* Ta3VB8 [P6/mmm, no. 191]: DFT-r2SCAN bulk modulus 290 GPa
* La3Sc3Sb5Te [P3m1, no. 156]: DFT-r2SCAN bulk modulus 62 GPa
* HfZr2As2Te2 [R-3m, no. 166]: DFT-r2SCAN formation energy -1.16 eV per atom
* Ca2HgSb2 [Cmc2_1, no. 36]: r2SCAN+rVV10 density 6.01 g/cm³, energy above competing phases -13 meV/atom, cohesive energy 3.04 eV/atom
* V2Be3Zn [P63/mmc], (10-10) surface: DFT-PBEsol surface energy 2.80 J/m²
* KAsTeS [Cc, no. 9]: DD-r2SCANH with spin-orbit coupling theoretical band gap 1.29 eV
* TlBiNiMnO6 [Pc, no. 7]: HSE06, on the structure from r2SCAN+U, of the electrons alone, at long wavelengths refractive index in HSE06 2.687, birefringence in HSE06 0.057
* ZrNb2C3 [I4/mmm]: DFT-PBEsol logarithmic mean energy of the phonons that couple 28.9 meV, London penetration depth without defects 42 nm, coherence length without defects 62 nm, spread of the superconducting gap over the Fermi surface 48 %, product of λ and the phonons' mean square energy 1258 meV²
* Zr3Ti5Re [P1], (012) surface: DFT-r2SCAN surface energy 1.94 J/m²
* scandium(III) molybdate [R-3c, no. 167]: DFT-r2SCAN formation energy -2.67 eV per atom
* NiAs-type magnesium selenide: DD-r2SCANH with spin-orbit coupling excess of the least direct gap over the band gap by DD-r2SCANH 0.14 eV
* TiFeRuSi [F-43m, no. 216]: DFT-r2SCAN formation energy -0.71 eV per atom
* lithium metavanadate [C2/c, no. 15]: DFT-r2SCAN (remark: without LO-TO splitting) highest zone-center phonon frequency 987 cm⁻¹
* Pd2P3S [C2/c], wavelength: 630, thickness: 500, diameter: 5, bias: 0, gap: G0W0, bands: semilocal: a photodiode's simulation (drift-diffusion, with G0W0's gap and AMSET on r2SCAN's bands) quantum efficiency at 630 nm 100 %
* Rh3Zn2Al [Cmmm, no. 65]: DFT-r2SCAN resistivity at 300 K of a square wire 8 nm wide in r2SCAN, with any correction for spin-orbit coupling 15.8 μΩ cm, Drude lifetime of the electrons at 300 K in r2SCAN, with any correction for spin-orbit coupling 31.2 fs, phonon-limited resistivity at 77 K by Ziman's formula 0.62 μΩ cm, plasma energy in r2SCAN, with any correction for spin-orbit coupling 6.16 eV, ratio of the highest to the lowest resistivity by direction in r2SCAN, with any correction for spin-orbit coupling 1.11, phonon-limited resistivity at 300 K along the best direction in r2SCAN, with any correction for spin-orbit coupling 3.88 μΩ cm
* (Se4)(SO3F)2 [C2/m, no. 12]: the Bethe-Salpeter equation (on r2SCAN's bands) binding energy of the lowest singlet exciton by the Bethe-Salpeter equation 0.739 eV, height of the first bright exciton above the lowest singlet 0.000 meV, separation of the lowest singlet from the first that isn't dark 0.000 meV, total oscillator strength of the first bright exciton 0.97 per nm³, best-polarised oscillator strength of the first bright exciton 2.9 per nm³, height of the lowest singlet exciton above the lowest triplet 779.3 meV
* PaNi3 [P6_3/mmc, no. 194], (10-12) surface plane, spin polarization neglected: DFT-r2SCAN work function 4.11 eV
* Ca3YCoHf5Ti5SnO28 [P1, no. 1]: r2SCAN+rVV10 density 6.47 g/cm³, energy above competing phases 24 meV/atom, cohesive energy 6.97 eV/atom
* HgZn2Te2I2 [P-4m2], (001) surface: r2SCAN+rVV10 surface energy 0.11 J/m²
* Cr2AlSi3 [P4mm, no. 99]: DFT-r2SCAN density 4.92 g/cm³, energy above competing phases 43 meV/atom, cohesive energy 4.31 eV/atom, states at Fermi level 0.28 per eV per atom
* RbAu3Ga4S8 [Pbam]: r2SCANh electronic permittivity 4.90, lowest optical vibration at Γ -28 cm⁻¹, highest vibration at Γ, with the longitudinal shift 414 cm⁻¹
* Li4Pd2GeTe [P-4m2, no. 115]: r2SCAN+rVV10 ratio of the second-greatest to the greatest of the three principal plasma energies 1, share of sunlight that a flat surface absorbs 51 %, transmittance of daylight through a film 10 nm thick 47 %, plasmonic quality −ε1/ε2 at 633 nm 0.00, reflectance at 633 nm 35 %, contrast of the reflectance between polarisations at 633 nm 11 points
* Al4CON2 [I-42m, no. 121]: DFT-r2SCAN density 3.16 g/cm³, energy above competing phases 73 meV/atom, cohesive energy 5.80 eV/atom
* PtAu3 [R-3m, no. 166]: DFT-r2SCAN density 19.33 g/cm³, energy above competing phases 10 meV/atom, cohesive energy 3.98 eV/atom, states at Fermi level 0.37 per eV per atom